DFT-LDA predicts that wurtzite GaN with Mg on 33.3% of the cation sites and Ta on 16.7% of the cation sites (stress-free, one quasi-random Ga24Mg16Ta8N48 cell) (remark: not checked against measurements) has a square of the thickness-mode electromechanical coupling factor kt of 15.0 %.
r²SCAN+rVV10 predicts that AlN (wurtzite), Be content 8.33% and Sn content 8.33% of cation sites (cell and ions relaxed to zero stress, single Al₄₀Be₄Sn₄N₄₈ SQS cell) (remark: this method missed its lab check) has a square of the thickness-mode electromechanical coupling factor kt of 7.3 %.
DFT-LDA gives lutetium-doped wurtzite AlN (25% of cation sites) (cell and ions relaxed to zero stress, single Al₃₆Lu₁₂N₄₈ SQS cell) (remark: the same calculation in r2SCAN+rVV10 missed its lab check) a square of the thickness-mode electromechanical coupling factor kt of 15.3 %.
DFT (PBEsol) gives wurtzite Al0.75Sc0.25N with Zr on 6.25% of the cation sites and compensating vacancies on 2.08% of the cation sites ((0001) film at +2% biaxial strain, one quasi-random Al32Sc12Zr3N48 cell) (remark: the same calculation in r2SCAN+rVV10 missed its lab check; functionals disagree widely) a square of the thickness-mode electromechanical coupling factor kt of 42.6 %.
r2SCAN meta-GGA predicts that gadolinium-doped wurtzite AlN (16.7% of cation sites) (cell and ions relaxed to zero stress, single Al₄₀Gd₈N₄₈ SQS cell) (remark: the same calculation in r2SCAN+rVV10 missed its lab check) has a square of the thickness-mode electromechanical coupling factor kt of 7.1 %.
HSE06 hybrid DFT gives La-substituted wurtzite Zn₀.₆₇Mg₀.₃₃O (cation-site fraction 12.5%) with compensating cation vacancies (cation-site fraction 6.25%) (cell and ions relaxed to zero stress, single Zn₂₃Mg₁₆La₆O₄₈ SQS cell) (remark: not checked against measurements) a square of the thickness-mode electromechanical coupling factor kt of 7.8 %.
HSE06 hybrid DFT gives wurtzite AlN carrying Zn on the cation sublattice at 8.33% site occupancy and O on the anion sublattice at 8.33% site occupancy (cell and ions relaxed to zero stress, single Al₄₄Zn₄N₄₄O₄ SQS cell) (remark: the same calculation in r2SCAN+rVV10 missed its lab check) a square of the thickness-mode electromechanical coupling factor kt of 6.7 %.
DFT (PBEsol) predicts that AlN (wurtzite), Zn content 25% and Ta content 12.5% of cation sites (cell and ions relaxed to zero stress, single Al₃₀Zn₁₂Ta₆N₄₈ SQS cell) (remark: the same calculation in r2SCAN+rVV10 missed its lab check) has a square of the thickness-mode electromechanical coupling factor kt of 9.9 %.
r²SCAN+rVV10 predicts that GaN (wurtzite), Mg content 25% and Si content 25% of cation sites (cell and ions relaxed to zero stress, single Ga₂₄Mg₁₂Si₁₂N₄₈ SQS cell) (remark: not checked against measurements) has a square of the thickness-mode electromechanical coupling factor kt of 3.6 %.
HSE06 hybrid DFT predicts that wurtzite GaN with Ca on 8.33% of the cation sites and Ge on 8.33% of the cation sites (stress-free, one quasi-random Ga40Ca4Ge4N48 cell) (remark: not checked against measurements) has a square of the thickness-mode electromechanical coupling factor kt of 1.9 %.
r²SCAN+rVV10 gives GaN (wurtzite), Ca content 8.33% and Hf content 8.33% of cation sites ((0001) film, εxx = εyy = -2%, single SQS cell (Ga₄₀Ca₄Hf₄N₄₈)) (remark: not checked against measurements) a square of the thickness-mode electromechanical coupling factor kt of 1.5 %.
r2SCAN meta-GGA gives wurtzite Al0.75Sc0.25N with Be on 8.33% of the cation sites and O on 8.33% of the anion sites (stress-free, one quasi-random Al32Sc12Be4N44O4 cell) (remark: the same calculation in r2SCAN+rVV10 missed its lab check) a square of the thickness-mode electromechanical coupling factor kt of 17.0 %.